AuCuZr (P-6m2), (11-20) surface, film thickness 8.9 Å | DFT-PBEsol | theoretical energy gap 0.00 eV
Fe4Mn3 (Fmm2) | DFT-PBEsol | lattice constant a 2.760 Å | lattice parameter b 3.915 Å | c 27.73 Å
InGaAlSb3 (Cm), Ge substituting for Sb (next to 1 Al, 1 Ga and 2 In), 1 in 18 | DFT-r2SCAN | lattice constant a 14.67 Å | lattice parameter b 4.411 Å | c 6.284 Å | avg. dopant–NN distance (4 neighbors) 2.546 Å | relative change in volume per atom -1.221 %
Ag4Ga3MgSr2 (P-4m2) | DFT-HSE06 | mean density of states in a window of roughly ±0.4 eV centred on EF 0.431 states/eV per atom
AgInMg3 (Pm-3m) | DFT-HSE06 | mean density of states in a window of roughly ±0.4 eV centred on EF 0.291 states/eV per atom
Al6Ge5 (R-3c), Pb at the Ge position (6-fold site), substitution level 1/20 | DFT-HSE06 | theoretical width of the largest electronic gap close to EF 0.647 eV | theoretical HOMO-LUMO energy gap ΔEHL 0.647 eV
Au2TiZn2 (Cmcm), (010) surface, film thickness 8.6 Å | DFT-r2SCAN | work function 4.36 eV
As2Ga5P2Sb (C2), (100) surface, film thickness 8.9 Å | TM | electron affinity (EA) 3.89 eV
Ir3Si, (101) slab, approximately 11 Å thick | optB88-vdW | work function 5.14 eV
Al2In3PSb4 (R3m), (11-20) surface, film thickness 4.4 Å | PBEsol+D3 | IP 5.02 eV
Ca3Cu8Ga3 (P-1), neutral vacancy on the Cu sublattice (next to 3 Ca, 3 Cu and 4 Ga), 28 atoms per supercell | DFT-PBEsol | mean density of states in a window of roughly ±0.4 eV centred on EF 0.438 states/eV per atom
AsLaNiRhSn (P4/nmm), (100) surface, film thickness 8.6 Å | HSEsol | work function 4.13 eV